First-principles data

compound & space group & system & method & remark & result \\
\hline
monoclinic AlAs$_{5}$In$_{6}$Sb$_{2}$ & Cm & ε_[010] = -1%, uniaxial & DFT (PBEsol) & - & total energy per atom referenced to zero strain 0.656 meV per atom; applied uniaxial stress (σ > 0 for tension) -0.716 GPa \\
trigonal HfS$_{3}$SeZr & P3m1 & (0001)-plane biaxial strain: +3.6%, cell clamped out of plane & MACE-MPA-0+D3(BJ) (machine-learned potential) & - & total energy per atom referenced to zero strain 26.75 meV per atom; average in-plane stress (tensile positive) 4.811 GPa \\
MoS$_{3}$Se$_{3}$W$_{2}$ & - & two-dimensional crystal, ε$_{yy}$ = +3.6%, other strain components zero, y in-plane and ⊥ shortest lattice vector & DFT (PBEsol) & - & total energy per atom referenced to zero strain 14.48 meV per atom; uniaxial membrane stress (negative in compression) 4.326 N/m \\
hexagonal Al$_{2}$Cu$_{7}$Ga$_{2}$ & P$\bar{6}$m2 & ε_[1$\bar{1}$00] = +3%, uniaxial & PET-MAD-S 1.6 (machine-learned potential) & - & total energy per atom referenced to zero strain 5.763 meV per atom; applied uniaxial stress (σ > 0 for tension) 4.559 GPa \\
rhombohedral AlN$_{4}$ScY$_{2}$ & R$\bar{3}$m & (10$\bar{1}$0)-plane biaxial strain: +1.5%, cell clamped out of plane & r2SCAN meta-GGA & - & total energy per atom referenced to zero strain 7.790 meV per atom; average in-plane stress (tensile positive) 6.570 GPa \\
tetragonal Al$_{8}$LaMn$_{4}$ & I4/mmm & biaxially strained by -2.25% in the (001) plane & MACE-MPA-0 (machine-learned potential) & - & total energy per atom referenced to zero strain 11.96 meV per atom; average in-plane stress (tensile positive) -5.652 GPa \\
paraelectric lithium metaniobate & - & biaxially strained by -0.5% in the (0001) plane & PET-MAD-S 1.6 (machine-learned potential) & - & total energy per atom referenced to zero strain 0.455 meV per atom; average in-plane stress (tensile positive) -1.393 GPa \\
tetragonal HgK$_{2}$O$_{2}$ & I4/mmm & biaxially strained by -1% in the (110) plane & DFT (PBE) & - & total energy per atom referenced to zero strain 1.198 meV per atom; average in-plane stress (tensile positive) -0.920 GPa \\
MgZnO2 & P3m1 & +1.5% biaxial strain in the (0001) plane & DFT (PBE) & - & total energy per atom referenced to zero strain 2.796 meV per atom; average in-plane stress (tensile positive) 2.774 GPa \\
CoNi2Si6 & I4/mmm & -0.5% biaxial strain in the (110) plane & GFN1-xTB (tight binding) & doubtful: it relaxed to a cell whose proportions differ from the given one's by over 8% & total energy per atom referenced to zero strain 0.153 meV per atom; average in-plane stress (tensile positive) -0.427 GPa \\
hexagonal Al$_{3}$Ga$_{3}$La$_{2}$Pd$_{4}$ & P6/mmm & biaxially strained by -1% in the (10$\bar{1}$0) plane & PET-OMat-S (machine-learned potential) & - & total energy per atom referenced to zero strain 2.240 meV per atom; average in-plane stress (tensile positive) -1.914 GPa \\
orthorhombic Bi$_{3}$In$_{3}$SbTl & Amm2 & biaxially strained by -1.5% in the (001) plane & DFT (PBE) & - & total energy per atom referenced to zero strain 2.209 meV per atom; average in-plane stress (tensile positive) -0.782 GPa \\
monoclinic B$_{4}$Co$_{2}$FeNi & Pm & (010)-plane biaxial strain: +2%, cell clamped out of plane & PET-OMat-S (machine-learned potential) & - & total energy per atom referenced to zero strain 10.81 meV per atom; average in-plane stress (tensile positive) 10.61 GPa \\
BaTaO3 & Pm-3m & -2% biaxial strain in the (001) plane & PET-OMat-S (machine-learned potential) & - & total energy per atom referenced to zero strain 13.91 meV per atom; average in-plane stress (tensile positive) -8.347 GPa \\
wurtzite gallium monophosphide & - & biaxially strained by -1.5% in the (0001) plane & DFT (PBE) & - & total energy per atom referenced to zero strain 5.953 meV per atom; average in-plane stress (tensile positive) -2.974 GPa \\
monoclinic Hf$_{3}$N$_{7}$Zr$_{4}$ & C2/m & biaxially strained by +3% in the (100) plane & PET-OMat-S (machine-learned potential) & - & total energy per atom referenced to zero strain 27.01 meV per atom; average in-plane stress (tensile positive) 11.94 GPa \\
Sb$_{2}$Se$_{2}$Te & - & two-dimensional crystal, +4.5% in-plane biaxial strain & rev-vdW-DF2 & - & total energy per atom referenced to zero strain 30.15 meV per atom; mean normal membrane stress (tension positive) 3.259 N/m \\
tetragonal AgSi$_{2}$Zr & P4/nmm & sheared by +3.6% between the [110] and [001] axes & PET-OMat-S (machine-learned potential) & - & total energy per atom referenced to zero strain 5.096 meV per atom; shear component of the stress tensor 2.629 GPa \\
tetragonal K$_{2}$O$_{7}$Zn$_{6}$ & P4$_{2}$/mnm & biaxially strained by -1.5% in the (100) plane & DFT (PBEsol) & - & total energy per atom referenced to zero strain 1.784 meV per atom; average in-plane stress (tensile positive) -2.222 GPa \\
trigonal GaInN$_{3}$Sc & P3m1 & (10$\bar{1}$0)-plane biaxial strain: -2.4%, cell clamped out of plane & SCAN & - & total energy per atom referenced to zero strain 22.75 meV per atom; average in-plane stress (tensile positive) -13.78 GPa \\
GeSi2O6 & C2 & -1% uniaxial strain along [001] & PET-OMat-S (machine-learned potential) & - & total energy per atom referenced to zero strain 0.365 meV per atom; applied uniaxial stress (σ > 0 for tension) -0.859 GPa \\
rhombohedral GaIn$_{2}$N$_{5}$Sc$_{2}$ & R3m & biaxially strained by -0.5% in the (0001) plane & MACE-MPA-0 (machine-learned potential) & - & total energy per atom referenced to zero strain 0.754 meV per atom; average in-plane stress (tensile positive) -2.079 GPa \\
tetragonal Ba$_{2}$O$_{6}$PbSn & P4/mmm & biaxially strained by +1.5% in the (001) plane & PET-OMAD-S (machine-learned potential) & - & total energy per atom referenced to zero strain 5.485 meV per atom; average in-plane stress (tensile positive) 3.790 GPa \\
monoclinic O$_{4}$SiSn & Pc & biaxially strained by +1% in the (001) plane & MACE-MPA-0 (machine-learned potential) & - & total energy per atom referenced to zero strain 0.778 meV per atom; average in-plane stress (tensile positive) 0.759 GPa \\
monoclinic AsIn$_{3}$PSb & Cm & biaxially strained by +0.75% in the (001) plane & PET-MAD-S 1.6 (machine-learned potential) & - & total energy per atom referenced to zero strain 0.872 meV per atom; average in-plane stress (tensile positive) 0.612 GPa \\
rhombohedral Fe$_{4}$In$_{2}$NbTa & R$\bar{3}$m & biaxially strained by +2.4% in the (0001) plane & PET-OMAD-S (machine-learned potential) & - & total energy per atom referenced to zero strain 18.23 meV per atom; average in-plane stress (tensile positive) 8.523 GPa \\
monoclinic CoGeNiSi & Pm & sheared by +4.5% between the [001] and [010] axes & PET-OMat-S (machine-learned potential) & - & total energy per atom referenced to zero strain 6.957 meV per atom; shear component of the stress tensor 3.927 GPa \\
monoclinic Cd$_{3}$S$_{4}$Zn & Cm & ε_[100] = +1.2%, uniaxial & Stillinger-Weber (force field) & - & total energy per atom referenced to zero strain 1.038 meV per atom; applied uniaxial stress (σ > 0 for tension) 1.192 GPa \\
AsRuO3 & R3m & +0.8% biaxial strain in the (0001) plane & PET-MAD-S 1.6 (machine-learned potential) & - & total energy per atom referenced to zero strain 0.945 meV per atom; average in-plane stress (tensile positive) 1.437 GPa \\
monoclinic TiW & P2$_{1}$/m & biaxially strained by +1% in the (001) plane & EAM (force field) & - & total energy per atom referenced to zero strain 3.497 meV per atom; average in-plane stress (tensile positive) 3.255 GPa \\
monoclinic GaInO$_{3}$ & Cm & ε_[010] = +2%, uniaxial & r2SCAN meta-GGA & doubtful: it includes the strain energy of another functional's geometry & total energy per atom referenced to zero strain 4.004 meV per atom \\
tetragonal MgO$_{6}$Sn$_{5}$ & P4mm & biaxially strained by -0.8% in the (001) plane & DFT-LDA & - & total energy per atom referenced to zero strain 1.211 meV per atom; average in-plane stress (tensile positive) -1.457 GPa \\